When an In atom (neighbours O at 2.04, 2.09, 2.11, 2.21 and 2.38 Å; nearest metal Zn at 3.13 Å; 2.57 Å from the defect) at interstitial H (charge +1; as a hydroxyl; nearest metals In at 2.6 Å, In at 2.7 Å, In at 2.7 Å, In at 3.0 Å and In at 3.1 Å) in a-InGaZnO (In:Ga:Zn = 4:1:1) is calculated with DFT-r2SCAN (remark: such values missed their lab check, which had only other elements; a learned potential made the glass), the C_Q(¹¹⁵In) is 349 MHz and the quadrupole asymmetry parameter η is 0.74.

We ran DFT-r2SCAN on an In atom (with a share of the trapped electrons; neighbours O at 2.08, 2.28, 2.34 and 2.40 Å; nearest metal Ga at 2.79 Å; 4.92 Å from the defect) at interstitial H (charge -1; as a hydroxyl; nearest metals Ga at 2.3 Å, Ga at 2.6 Å, Zn at 2.6 Å, Ga at 2.7 Å and In at 2.9 Å) in amorphous In-Ga-Zn oxide (In:Ga:Zn = 3:2:1) (remark: such values missed their lab check, which had only other elements; a learned potential made the glass; it may ionize in a larger cell; metals trap two of the electrons, and in HSE06 such forms are almost never as stable as charge +1) and found that its C_Q(¹¹⁵In) is -300 MHz and its quadrupole asymmetry parameter η is 0.62.